Simulation summary

crystal & symmetry & system & functional & result \\
\hline
Sr$_2$LaTaSe$_6$ & #148 & same cell size and shape as Ba$_2$LaTaSe$_6$ & r2SCAN & mean NN distance 2.748 Å; mean distance between the strontium site and the 6 closest atoms 3.183 Å \\
Cs2ZnSnTe4 & I-42m & - & PBEsol & C$_{13}$ 7.41 GPa; C$_{33}$ 49.66 GPa; C$_{44}$ 7.46 GPa; Voigt-Reuss-Hill Poisson ratio ν$_{VRH}$ 0.282; polycrystalline longitudinal sound velocity 2.328 km s⁻¹; polycrystalline shear wave velocity 1.282 km s⁻¹ \\
Ba$_2$AuIn$_3$ & #8 & - & HSE06 & computed bandgap energy 0.00 eV \\
Ru$_3$InSi$_2$ & #123 & - & PBEsol & C$_{33}$ 316.4 GPa; C$_{44}$ 76.20 GPa; polarization-averaged intraband plasma energy 5.532 eV; unscreened plasma energy in the basal plane 5.856 eV; c-axis Drude plasma frequency 4.818 eV; orientationally averaged ρλ figure of merit 11.00 10⁻¹⁶ Ω m² \\